Formula & Symmetry & Functional & Result \\
\hline
Y2ZnGa2 & P4/mbm & r2SCAN & ρλ product along the least favorable axis 20.7 ×10⁻¹⁶ Ω m² \\
BaNiIrGe2 & I-4m2, no. 119 & r2SCAN & ρλ product along the least favorable axis 30.3 ×10⁻¹⁶ Ω m² \\
Y2IrCu2 & C2/c, no. 15 & r2SCAN & ρλ product along the least favorable axis 37.0 ×10⁻¹⁶ Ω m² \\
FeNiAl2 & P4/mmm, no. 123 & r2SCAN & ρλ product along the least favorable axis 25.7 ×10⁻¹⁶ Ω m² \\
Ni9RhPt2 & P4/mmm, no. 123 & r2SCAN & ρλ product along the least favorable axis 8.18 ×10⁻¹⁶ Ω m²; transport spin polarization 42 % \\
Sc6SiP2Se3 & C2/m & r2SCAN & ρλ product along the least favorable axis 25.5 ×10⁻¹⁶ Ω m² \\
Hf6SiBi2 & P-62m & r2SCAN & ρλ product along the least favorable axis 35.1 ×10⁻¹⁶ Ω m² \\
Pd4SnTe5 & C2/m, no. 12 & r²SCAN+rVV10 & ρλ product along the least favorable axis 38.4 ×10⁻¹⁶ Ω m² \\
La2Pd2Ga & Immm, no. 71 & r2SCAN & ρλ product along the least favorable axis 16.9 ×10⁻¹⁶ Ω m² \\
Au6SnSb2 & Fdd2 & r2SCAN & ρλ product along the least favorable axis 28.7 ×10⁻¹⁶ Ω m² \\
ScNi3Si2 & P6/mmm, no. 191 & r2SCAN & ρλ product along the least favorable axis 16.9 ×10⁻¹⁶ Ω m²; transport spin polarization -7 % \\
La8As3Se4 & C2/m & r²SCAN+rVV10 & ρλ product along the least favorable axis 36.8 ×10⁻¹⁶ Ω m² \\
Mn5Te8 & C2/m & r²SCAN+rVV10 & ρλ product along the least favorable axis 33.1 ×10⁻¹⁶ Ω m²; transport spin polarization 90 % \\
CaRh3Ge2 & P6/mmm, no. 191 & r2SCAN & ρλ product along the least favorable axis 29.7 ×10⁻¹⁶ Ω m² \\
Li4AmAs2 & R-3m, no. 166 & r2SCAN & ρλ product along the least favorable axis 117 ×10⁻¹⁶ Ω m²; transport spin polarization 100 % \\
Hf4CuGa & P4/mcc & r2SCAN & ρλ product along the least favorable axis 24.4 ×10⁻¹⁶ Ω m² \\
LaRh3In2 & P6/mmm, no. 191 & r2SCAN & ρλ product along the least favorable axis 20.7 ×10⁻¹⁶ Ω m² \\
Y2AgAl3 & Cm, no. 8 & r2SCAN & ρλ product along the least favorable axis 25.7 ×10⁻¹⁶ Ω m²; transport spin polarization 23 % \\
La2Th & I4/mmm & r2SCAN & ρλ product along the least favorable axis 15.7 ×10⁻¹⁶ Ω m² \\
Nd3Ru2Ge2 & Pbcm, no. 57 & r2SCAN & ρλ product along the least favorable axis 82.3 ×10⁻¹⁶ Ω m² \\
Zr3Rh2Si3 & Cmcm, no. 63 & r2SCAN & ρλ product along the least favorable axis 20.4 ×10⁻¹⁶ Ω m² \\
Pd8Bi2Se & Immm, no. 71 & r2SCAN & ρλ product along the least favorable axis 34.1 ×10⁻¹⁶ Ω m² \\
Ba3Ag2Ga2 & C2/m, no. 12 & r2SCAN & ρλ product along the least favorable axis 37.5 ×10⁻¹⁶ Ω m² \\
Y8NiSe3S4 & R-3m, no. 166 & r2SCAN & ρλ product along the least favorable axis 41.1 ×10⁻¹⁶ Ω m² \\